First-principles data

We ran r2SCAN meta-GGA on Be₄HfO₆ in I-42m and found that its magnetization M is 0.00 μ_B/atom. When NiAlO₂ (10-1) in C2/m is calculated with r2SCAN meta-GGA, the adsorption energy of intact H₂O (r²SCAN) is -0.79 eV. When Ni₁₃Pt₈Si₂B₆ in Fm-3m is calculated with r2SCAN meta-GGA (remark: the magnetic order is undecided), the maximum local magnetic moment is 0.79 Bohr magnetons, the magnetization is 0.00 T, the magnitude of the spin polarization at the Fermi level is 0.00 % and the energy gain of the FM state over the most stable alternative spin configuration is -2 meV per magnetic atom. When KNb₃O₈ (potassium triniobate) in P2₁/m is calculated with HSE06 hybrid DFT, the formation energy per atom is -2.69 eV/atom. We ran r2SCAN meta-GGA on the (10-12) surface of HfTi2C3 in P-3m1 (remark: on (10−12), N next to Hf, H to C) and found that its NH₃ dissociated-state energy with the fragments next to each other (r2SCAN meta-GGA) is -0.59 eV. We ran an optimally tuned hybrid (PBE-based, with a spin-orbit correction) on CaIn(OH)S₂ in R-3m and found that its calculated Eg^dir − Eg (optimally tuned hybrid) is 0.00 eV. When the (10-12) surface of Cd2Al4Cr3Te12 in P-3m1 is calculated with r2SCAN+rVV10 (remark: perhaps lowered by a distortion), the surface energy per unit area is 0.57 J m⁻². When the hydrogen interstitial (Hᵢ) in BaYCuSe₃ in Pnma is calculated with r2SCAN, against HSE06's band edges, the donor CTL below the CB minimum is 0.67 eV, the deepest defect level measured from the nearest band edge is 0.67 eV and the acceptor ionization energy is 0.96 eV. We ran r2SCAN+rVV10 on AlZr₃Si₂Te₃ in Pmmn and found that its formation energy per atom is -0.84 eV/atom. We ran r2SCAN meta-GGA on a neutral vacancy on the sulfur sublattice (V_S) in Cu₆GeMoS₈ in F-43m (μ_S at the S-rich limit) and found that its defect formation energy is 2.22 eV. We ran r2SCAN+rVV10 on Li₃Tl₂Cd₆InTe₄Se₈ in P2 and found that its formation energy per atom is -0.69 eV/atom. When Zr₃In₂N₂ in R-3m (nonmagnetic calculation) is calculated with r2SCAN meta-GGA, the formation energy per atom is -1.18 eV/atom.